Calculated properties

r²SCAN+rVV10 gives C11H18O3S2 (C2) an elastic stiffness C46 of -1.9 GPa. r²SCAN+rVV10 gives C24H21F2NO3 (P1) an elastic stiffness C24 of 2.1 GPa, an elastic stiffness C25 of -1.1 GPa, an elastic stiffness C26 of -4.1 GPa, an elastic stiffness C34 of 1.6 GPa, an elastic stiffness C35 of 9.1 GPa and an elastic stiffness C36 of 0.1 GPa. DFT (r2SCAN) gives Ni5Si3 (P63/mcm) an elastic stiffness C11 of 311 GPa, an elastic stiffness C12 of 178 GPa, an elastic stiffness C13 of 96.7 GPa, an elastic stiffness C33 of 331 GPa and an elastic stiffness C44 of 45.4 GPa. DFT (r2SCAN) gives IrPd3B2 (C2/m) an elastic stiffness C44 of 39.6 GPa, an elastic stiffness C55 of 40.3 GPa, an elastic stiffness C66 of 112 GPa, an elastic stiffness C15 of -19.6 GPa, an elastic stiffness C25 of -6.7 GPa and an elastic stiffness C35 of 13.8 GPa. DFT (r2SCAN) gives K2Ca2(CO3)3 (R3) an elastic stiffness C11 of 69.4 GPa, an elastic stiffness C12 of 38.8 GPa, an elastic stiffness C13 of 38.6 GPa, an elastic stiffness C33 of 79.9 GPa, an elastic stiffness C44 of 27.2 GPa and an elastic stiffness C14 of -5.0 GPa. r²SCAN+U gives K2CrOF5 (Cmcm) an elastic stiffness C44 of 13.6 GPa, an elastic stiffness C55 of 12.0 GPa and an elastic stiffness C66 of 9.4 GPa. DFT (r2SCAN) gives YFeAl2 (Cmcm) an elastic stiffness C11 of 148 GPa, an elastic stiffness C12 of 52.5 GPa, an elastic stiffness C13 of 89.1 GPa, an elastic stiffness C22 of 139 GPa, an elastic stiffness C23 of 35.6 GPa and an elastic stiffness C33 of 142 GPa. DFT (r2SCAN) predicts that La2Rh2Ga (Cmce) has an elastic stiffness C11 of 142 GPa, an elastic stiffness C12 of 58.8 GPa, an elastic stiffness C13 of 68.7 GPa, an elastic stiffness C22 of 94.3 GPa, an elastic stiffness C23 of 104 GPa and an elastic stiffness C33 of 127 GPa.